hydrolysis of the Si–O bond of Si(CH3)2(OH)-OSiH3 (a low-k organosilicate cluster model) in aqueous solution, +3 explicit H2O, pure H2O, associative | ωB97M-V/C-PCM//B3LYP-D4 (remark: this method missed its lab check; the change with temperature is unreliable) | log10 of the reaction rate per bond in 1/s from the Eyring equation for pure water at 80 °C: -9.0 | log10 of the reaction rate per bond in 1/s from the Eyring equation for pure water at 160 °C: -6.7
a free-standing (111) film of 5 cation layers cut from monoclinic (P21/c) Hf0.5Zr0.5O2, Hf and Zr in alternate planes, with 4 H2O taken up on each face per 49 Å² cell | r2SCAN+rVV10 (remark: not checked against measurements; sensitive to the arrangement of H) | magnitude of the vacuum-level step across the film: 0.12 eV | ionisation energy minus that of the adsorbate-free film (taken from the bulk valence band edge, mean of both sides): -0.93 eV
surface reaction BH3(ads) + F(ads) → BH2(ads) + HF(ads) on Mo(321) | optB88-vdW//rev-vdW-DF2 (remark: not checked against measurements) | energy of reaction with all species adsorbed separately: 1.55 eV
In-doped polar orthorhombic Hf0.5Zr0.5O2 (Pca2₁) with In on 18.8% of cation sites and charge-compensating vacancies on 4.69% of O sites, fully relaxed, single Hf13Zr13In6O61 SQS | r2SCAN meta-GGA (remark: not checked against measurements; the polar phase is strongly distorted; a more distorted form of the stress-free polar phase is lower) | unit-cell dimension a: 5.221 Å | cell length b: 5.094 Å | cell length c: 5.106 Å
InGaZnO4 (amorphous), O atom (bonded to 1 In, 2 Ga and 1 Zn; 2.88 Å from the defect) at an O vacancy holding one H (charge +1; as H on metal; the missing O was bonded to 2 In, 1 Ga and 1 Zn; nearest metals In at 2.0 Å, Zn at 2.1 Å, Ga at 2.2 Å, In at 2.8 Å and Zn at 3.2 Å) | r2SCAN meta-GGA (remark: not checked against measurements; a learned potential made the glass; without the cell's charged background, about 0.2 eV higher per unit of positive charge; with the core hole its sign may differ) | O 1s binding energy shift without final-state effects, relative to the O average in the defect-free film: 0.13 eV | initial-state ΔBE(O 1s) vs. the same atom without the defect: 0.24 eV
the aqueous cleavage of the B-N bond of B(OH)2-NHBH2 (a cluster model of boron nitride) by water, 3 further explicit waters, in pure water, associative path | r2SCAN-D4/SMD//B3LYP-D4 (remark: this method missed its lab check; a lower path may exist) | Gibbs free energy barrier at 25 °C (largest rise from the reactants or any preceding minimum): 92.3 kJ mol⁻¹ | log10 of the reaction rate per bond in 1/s from the Eyring equation for pure water at 25 °C: -3.4
gas-phase reaction CH2CHCHCHCCH → CH2CCHCHCCH + H | a collision-limit estimate on ωB97M-V//PBE0-D3(BJ) with Lindemann falloff (remark: not checked against measurements) | log10 of the upper-bound rate coefficient in s⁻¹ (300 °C, 100 Pa N2 buffer gas): -18.8
RuO4 adsorbed on 4H-SiC(0001), with one OH on each top Si atom, coverage 1.02 per nm², intact | r2SCAN+rVV10 (remark: not checked against measurements; the gap nearly closes, so it's sensitive to the cell and method; an idealized termination) | adsorption energy (negative if bound): -0.40 eV